Calculated properties

crystal; space group; functional; magnetic moment [μB/atom]
orthorhombic IrNi3Si2; Pmc21; DFT (r2SCAN); 0.00